## Be2SeS (P-4m2)
r2SCAN meta-GGA results
remark: signs depend on the cell's orientation
r13: 0.26 pm/V
r51: 0.26 pm/V

## SrYAl3O7 (Cmm2, No. 35)
r2SCAN meta-GGA results
remark: signs depend on the cell's orientation
r42: -0.14 pm/V

## BaSrAl4O8 (Imm2, No. 44)
r2SCAN meta-GGA results
remark: signs depend on the cell's orientation
r23: -0.29 pm/V
r33: -0.07 pm/V

## BaCa3Si10O6N12 (P1, No. 1)
r2SCAN meta-GGA results
remark: signs depend on the cell's orientation
r62: -0.15 pm/V
r21: 0.14 pm/V

## AlSbO4 (I41md)
r2SCAN meta-GGA results
remark: signs depend on the cell's orientation
r33: 0.10 pm/V

## wurtzite AlAs
r2SCAN meta-GGA results
remark: signs depend on the cell's orientation
r33: -0.75 pm/V
r51: 0.45 pm/V
r13: 0.41 pm/V